According to PET-MAD-S 1.6+D3(BJ) (machine-learned potential), In2Ga3N5 (space group I-4m2) has an enthalpy of formation of -0.4 eV per atom.
At the DFT (PBEsol) level, CdCu2GeSeTe3 (space group #8) shows a wavenumber of the lowest-lying optical phonon at the Brillouin zone centre (negative if imaginary) of 41.67 cm⁻¹.
At the DFT (PBEsol) level, Ag3PtTa2 (space group #166) shows a near-Fermi-level density of states (DOS, window half-width ≈ 0.2 eV) of 1.275 states/eV per atom, a VRH shear modulus G of 59.61 GPa, an aggregate Young's modulus Y (VRH) of 161.3 GPa, a C11 of 269.8 GPa, a C12 of 171.1 GPa and a C13 of 133.0 GPa.
According to DFT (r2SCAN), NbTi2Sb (space group #40) has an average volume per atom of 18 A^3/atom.
At the GFN1-xTB (tight binding) level, 1T-PtS2 (space group #164) (-3% biaxial strain in the (10-10) plane) shows a wavenumber of the lowest-lying optical phonon at the Brillouin zone centre (negative if imaginary) of -297.8 cm⁻¹.
According to DFT (PBEsol), Zn2Rh3Ta (space group #123) has a wavenumber of the lowest-lying optical phonon at the Brillouin zone centre (negative if imaginary) of 90.77 cm⁻¹.
According to optB86b-vdW, BaSeSO6 (space group #146) (remark: doubtful: it includes the strain energy of another functional's geometry) has a mixing energy relative to BaS2O6 and BaSe2O6 in the R3 structure of 1.146 meV atom⁻¹.
According to DFT (PBEsol), HgPt2La2 (space group #71) has a θD^el of 172.8 K.